Within r2SCAN with HSE06 band edges, an In3Re gate electrode on a-SiO2 (remark: a learned potential made the glass; doubtful) is found to have a p-type barrier height of 5.133 eV.
Within r2SCAN with hybrid band edges, a 4H-SiC channel with an a-Ta0.9Be0.1O1.43N0.61 dielectric (remark: a learned potential made the glass; this method failed a lab check: barrier for electrons) is found to have an E_c(Ta0.9Be0.1O1.43N0.61) - E_c(4H-SiC) of -0.26 eV.
Within r2SCAN+rVV10, a TiSi2(111) (Fddd)/trigonal Si3N4(10-10) stack (remark: this method failed a lab check: work of separation) is found to have a work per unit area to separate the interface into two free surfaces of 2.00 J m-2.
a GaN channel with an a-Be0.8Ta0.2O1.3 dielectric was studied in r2SCAN with hybrid band edges (remark: a learned potential made the glass), where its E_v(GaN) - E_v(Be0.8Ta0.2O1.3) equals 1.493 eV.
Within r2SCAN+rVV10 with HSE06 band edges, Mg(0001) bonded to β-NaFeO2-type MgSiN2(100) is found to have an n-type barrier height of 2.85 eV.
a cubic TmAu(100)/rhombohedral NiCl2(0001) stack was studied in r2SCAN+rVV10, where its shortest nearest-neighbour distance across the interface equals 2.61 Å and its interface dipole (ID) equals -1.40 eV.
SiO2(001) (I-42d) covered by cubic Ca3BiN(100) was studied in r2SCAN+rVV10 with HSE06 band edges, where its E_v(Ca3BiN) - E_v(SiO2) equals 5.94 eV and its E_c(Ca3BiN) - E_c(SiO2) equals -1.17 eV.
Within HSE06 + SOC, the CdS0.6875Se0.0625Te0.25/GaSb heterojunction (substrate: GaSb(110)) (remark: this method failed a lab check: barrier for electrons) is found to have an E_c(GaSb) - E_c(CdS0.6875Se0.0625Te0.25) of 0.583 eV.
Within r2SCAN+rVV10, Cr(110) bonded to HfO2(−111) (baddeleyite type) (remark: this method failed a lab check: a work of adhesion's change between two substrates) is found to have a reversible work per unit area to separate the interface into two free surfaces of 2.07 J m-2, an effective work of adhesion min(W_sep, 2γ_metal) of 2.07 J m-2 and a contact angle of 110 degrees.
Within r2SCAN with HSE06 band edges, a crystalline Ta gate electrode on a-ZrO2 (remark: a learned potential made the glass; doubtful) is found to have a p-type barrier height of 4.101 eV.
Within r²SCAN, crystalline Zr3NbC4 on amorphous HfO2 (remark: a learned potential made the glass; this method failed its lab check) is found to have an effective workfunction Φ_eff of 4.194 eV.
Within r2SCAN+rVV10, Pd(001) on YVO4(110) (zircon structure) (remark: this method failed a lab check: a work of adhesion's change between two substrates) is found to have a reversible work per unit area to separate the interface into two free surfaces of 1.01 J m-2, an effective work of adhesion min(W_sep, 2γ_metal) of 1.01 J m-2 and a contact angle of 121 degrees.
Within r2SCAN+rVV10, an orthorhombic ScAlN2(010)/cubic RuAl(110) stack (remark: an idealized interface; this method failed its lab check) is found to have a relaxed-ion interfacial 1/C of -0.5 m²/F and an extra SiO₂-equivalent thickness with electronic and lattice screening of -0.2 Å.
Within r2SCAN+rVV10, an orthorhombic ZrSi2(021)/tetragonal Sn(100) stack is found to have a work per unit area to separate the interface into two free surfaces of 1.36 J m-2, a shortest nearest-neighbour distance across the interface of 2.63 Å and a contact potential difference (CPD) of 0.84 eV.
Within r2SCAN+rVV10, a tetragonal Ba3TiS5(001)/cubic ScNiBi(100) stack is found to have a work per unit area to separate the interface into two free surfaces of 1.12 J m-2, a shortest nearest-neighbour distance across the interface of 2.11 Å and an interface dipole (ID) of -2.51 eV.
Within r²SCAN, (110)-oriented WSi2 contact on (001)-oriented silicon, with indium substituted for silicon at the interface (1.12×10¹⁴ per cm²) (remark: an idealized interface; this method failed its lab check) is found to have an electron Schottky barrier height of 0.53 eV and a valence-band Schottky barrier of 0.25 eV.